First-principles data

GaInZnO4 (space group R3m), Na_{Zn} defect, ordered approximant, -1 charged defect, excl. free-carrier scattering, directional avg. | r2SCAN + T-matrix and Boltzmann transport (remark: this method missed its lab check on dopants that give free carriers; the defect's scattering is probably a little low; the change in the bonds probably reaches beyond the atoms calculated; the real, disordered material conducts heat much less well) | defect concentration for a 10% reduction in lattice thermal conductivity at 300 K: 1.4e+20 per cm³
4H-SiC, Fe_{i} defect, 4H structure, charge state -2, orientationally averaged, electron-phonon scattering not included | HSE06 (partly with r2SCAN force constants) + T-matrix and Boltzmann transport (remark: the same calculation in r2SCAN missed its lab check on dopants that give free carriers; the defect's scattering is probably a little low; from a small supercell, whose images affect the defect strongly) | defect concentration for a 10% reduction in lattice thermal conductivity at 300 K: 4.3e+18 per cm³ | defect concentration for a 50% reduction in lattice thermal conductivity at 300 K: 6.9e+19 per cm³
sapphire (Al2O3), N_{O} defect, neutral defect, S = 1/2, directionally averaged | PBEsol (partly with r2SCAN force constants) + T-matrix and Boltzmann transport (remark: the same calculation in r2SCAN missed its lab check; leaves out scattering by the defect's spin or reorientation) | defect concentration for a 10% reduction in lattice thermal conductivity at 300 K: 3.8e+20 per cm³
bromellite (BeO), Si_{Be} defect, direction-averaged, defect charge +2, carrier-phonon scattering not included | PBEsol (partly with r2SCAN force constants) + T-matrix and Boltzmann transport (remark: the same calculation in r2SCAN missed its lab check on dopants that give free carriers; the defect's scattering is probably a little low; the force constants are rough) | defect concentration for a 10% reduction in lattice thermal conductivity at 300 K: 1e+19 per cm³ | defect concentration for a 50% reduction in lattice thermal conductivity at 300 K: 1.3e+20 per cm³
C (space group Fd-3m), Hf_{C} defect, charge-neutral | HSE06 (partly with r2SCAN force constants) + T-matrix and Boltzmann transport (remark: the same calculation in r2SCAN missed its lab check; from a small supercell, whose images affect the defect strongly) | defect concentration for a 10% reduction in lattice thermal conductivity at 300 K: 6.6e+17 per cm³ | defect concentration for a 50% reduction in lattice thermal conductivity at 300 K: 1.1e+19 per cm³
periclase (MgO), C_{Mg} defect, +2 charge state, C displaced from the lattice site on relaxation, without phonon–carrier scattering | HSE06 (partly with r2SCAN force constants) + T-matrix and Boltzmann transport (remark: the same calculation in r2SCAN missed its lab check on dopants that give free carriers; the defect's scattering is probably a little low) | defect concentration for a 10% reduction in lattice thermal conductivity at 300 K: 1.8e+19 per cm³ | defect concentration for a 50% reduction in lattice thermal conductivity at 300 K: 2.5e+20 per cm³
wurtzite AlN (space group P63mc), Se_{N} defect, direction-averaged, defect charge -1, carrier-phonon scattering not included | HSE06 (partly with r2SCAN force constants) + T-matrix and Boltzmann transport (remark: the same calculation in r2SCAN missed its lab check on dopants that give free carriers; the defect's scattering is probably a little low) | defect concentration for a 10% reduction in lattice thermal conductivity at 300 K: 2.5e+18 per cm³ | defect concentration for a 50% reduction in lattice thermal conductivity at 300 K: 3.8e+19 per cm³
zinc-blende GaP (space group F-43m), Al_{Ga} defect, charge-neutral | PBEsol (partly with r2SCAN force constants) + T-matrix and Boltzmann transport (remark: the same calculation in r2SCAN missed its lab check) | defect concentration for a 10% reduction in lattice thermal conductivity at 300 K: 2.6e+19 per cm³ | defect concentration for a 50% reduction in lattice thermal conductivity at 300 K: 3.6e+20 per cm³
monoclinic HfO2 (space group P21/c), As_{O} defect, O site with CN = 3, As off-center, q = -1, excl. free-carrier scattering, direction-averaged | HSE06 (partly with r2SCAN force constants) + T-matrix and Boltzmann transport (remark: the same calculation in r2SCAN missed its lab check on dopants that give free carriers; the defect's scattering is probably a little low; the host's anharmonic force constants fit less well than usual) | defect concentration for a 10% reduction in lattice thermal conductivity at 300 K: 2.2e+19 per cm³ | defect concentration for a 50% reduction in lattice thermal conductivity at 300 K: 3.7e+20 per cm³
c-BN, Be_{B} defect, defect charge -1, carrier-phonon scattering not included | r2SCAN + T-matrix and Boltzmann transport (remark: this method missed its lab check on dopants that give free carriers; the defect's scattering is probably a little low) | defect concentration for a 10% reduction in lattice thermal conductivity at 300 K: 6.8e+19 per cm³
beta-Ga2O3, Sc_{Ga} defect, octahedral Ga position, charge q = 0, isotropic average | r2SCAN + T-matrix and Boltzmann transport (remark: this method missed its lab check) | defect concentration for a 10% reduction in lattice thermal conductivity at 300 K: 3.9e+20 per cm³
zinc-blende GeSi (space group F-43m), substitutional vanadium on the Ge site, ordered cell, defect charge -1, 2S = 2, no phonon scattering by free carriers | HSE06 (partly with r2SCAN force constants) + T-matrix and Boltzmann transport (remark: the same calculation in r2SCAN missed its lab check on dopants that give free carriers; leaves out scattering by the defect's spin or reorientation; from a small supercell, whose images affect the defect strongly; the real, disordered material conducts heat much less well) | defect concentration for a 10% reduction in lattice thermal conductivity at 300 K: 4.3e+18 per cm³ | defect concentration for a 50% reduction in lattice thermal conductivity at 300 K: 6.1e+19 per cm³
B3 AlSb, Ge_{Sb} defect, defect charge -1, carrier-phonon scattering not included | PBEsol (partly with r2SCAN force constants) + T-matrix and Boltzmann transport (remark: the same calculation in r2SCAN missed its lab check on dopants that give free carriers; the defect's scattering is probably a little low) | defect concentration for a 10% reduction in lattice thermal conductivity at 300 K: 3.9e+19 per cm³ | defect concentration for a 50% reduction in lattice thermal conductivity at 300 K: 6.3e+20 per cm³
diamond-cubic Ge (space group Fd-3m), Zr on Ge's site, neutral, Zr relaxed off the site | r2SCAN + T-matrix and Boltzmann transport (remark: this method missed its lab check) | defect concentration for a 10% reduction in lattice thermal conductivity at 300 K: 5e+18 per cm³ | defect concentration for a 50% reduction in lattice thermal conductivity at 300 K: 8.6e+19 per cm³
B4 ZnO, As_{Zn} defect, direction-averaged, defect charge +3, carrier-phonon scattering not included | PBEsol (partly with r2SCAN force constants) + T-matrix and Boltzmann transport (remark: the same calculation in r2SCAN missed its lab check on dopants that give free carriers; the defect's scattering is probably a little low) | defect concentration for a 10% reduction in lattice thermal conductivity at 300 K: 8.4e+18 per cm³ | defect concentration for a 50% reduction in lattice thermal conductivity at 300 K: 1.4e+20 per cm³
cubic GaAs, As vacancy, defect charge +3, carrier-phonon scattering not included | HSE06 (partly with r2SCAN force constants) + T-matrix and Boltzmann transport (remark: the same calculation in r2SCAN missed its lab check on dopants that give free carriers; the defect's scattering is probably a little low; a lower structure may have been missed; this charge state may not be the stable one) | defect concentration for a 10% reduction in lattice thermal conductivity at 300 K: 3.4e+18 per cm³ | defect concentration for a 50% reduction in lattice thermal conductivity at 300 K: 4.6e+19 per cm³
zinc-blende AlAs (space group F-43m), Sn on Al's site, charge +1, no free-carrier scattering | PBEsol (partly with r2SCAN force constants) + T-matrix and Boltzmann transport (remark: the same calculation in r2SCAN missed its lab check on dopants that give free carriers; the defect's scattering is probably a little low) | defect concentration for a 10% reduction in lattice thermal conductivity at 300 K: 4.9e+18 per cm³ | defect concentration for a 50% reduction in lattice thermal conductivity at 300 K: 8.1e+19 per cm³
wurtzite GaN (space group P63mc), Nb_{Ga} defect, direction-averaged, defect charge +2, carrier-phonon scattering not included | r2SCAN + T-matrix and Boltzmann transport (remark: this method missed its lab check on dopants that give free carriers; the defect's scattering is probably a little low) | defect concentration for a 10% reduction in lattice thermal conductivity at 300 K: 1.5e+19 per cm³ | defect concentration for a 50% reduction in lattice thermal conductivity at 300 K: 2.2e+20 per cm³
c-Si, F_{Si} defect, +1 charge state, F displaced from the lattice site on relaxation, without phonon–carrier scattering | PBEsol (partly with r2SCAN force constants) + T-matrix and Boltzmann transport (remark: the same calculation in r2SCAN missed its lab check on dopants that give free carriers; from a small supercell, whose images affect the defect strongly; rough, as an atom is too loosely held to be harmonic) | defect concentration for a 10% reduction in lattice thermal conductivity at 300 K: 8.8e+17 per cm³ | defect concentration for a 50% reduction in lattice thermal conductivity at 300 K: 2.2e+19 per cm³
β-Si3N4, Li_{i} defect, direction-averaged, defect charge +1, carrier-phonon scattering not included | r2SCAN + T-matrix and Boltzmann transport (remark: this method missed its lab check on dopants that give free carriers; the defect's scattering is probably a little low; this method makes the pure crystal's conductivity far too high; a defect's relative effect may be much too large; rough, as an atom is too loosely held to be harmonic) | defect concentration for a 10% reduction in lattice thermal conductivity at 300 K: 5e+19 per cm³
ZB InP, Bi_{In} defect, charge-neutral | r2SCAN + T-matrix and Boltzmann transport (remark: this method missed its lab check) | defect concentration for a 10% reduction in lattice thermal conductivity at 300 K: 6.1e+17 per cm³ | defect concentration for a 50% reduction in lattice thermal conductivity at 300 K: 1.8e+19 per cm³
ZB InAs, Sb_{As} defect, charge-neutral | PBEsol (partly with r2SCAN force constants) + T-matrix and Boltzmann transport (remark: the same calculation in r2SCAN missed its lab check; the host's gap nearly or wholly closes in this functional) | defect concentration for a 10% reduction in lattice thermal conductivity at 300 K: 3.9e+19 per cm³ | defect concentration for a 50% reduction in lattice thermal conductivity at 300 K: 9.9e+20 per cm³
monoclinic ZrO2 (space group P21/c), As on Zr's site, charge -1, no free-carrier scattering, averaged over directions | r2SCAN + T-matrix and Boltzmann transport (remark: this method missed its lab check on dopants that give free carriers; the defect's scattering is probably a little low; the host's anharmonic force constants fit less well than usual) | defect concentration for a 10% reduction in lattice thermal conductivity at 300 K: 1.1e+20 per cm³
zinc-blende BAs, Cr_{B} defect, q = +1, 2S = 2, no scattering by free electrons or holes | HSE06 (partly with r2SCAN force constants) + T-matrix and Boltzmann transport (remark: the same calculation in r2SCAN missed its lab check on dopants that give free carriers; leaves out scattering by the defect's spin or reorientation; from a small supercell, whose images affect the defect strongly) | defect concentration for a 10% reduction in lattice thermal conductivity at 300 K: 3.6e+17 per cm³ | defect concentration for a 50% reduction in lattice thermal conductivity at 300 K: 3.8e+18 per cm³